Calculated properties

compound, space group, functional, formation energy [eV/atom], experimental value
rocksalt GeS, "Fm3̄m, no. 225", r2SCAN, -0.15, "GeS (orthorhombic, Pnma): formation enthalpy = -69 kJ/mol, or -0.358 eV/atom"
CaAsF, Cmcm, r2SCAN, -2.49, -
rhombohedral B₇PAs₂Sb₄, "R3m, no. 160", PET-OMAD-S (machine-learned potential), 0.22, -
orthorhombic ordered HfS₀.₅Se₁.₅, "Fmm2, no. 42", rVV10, -0.95, -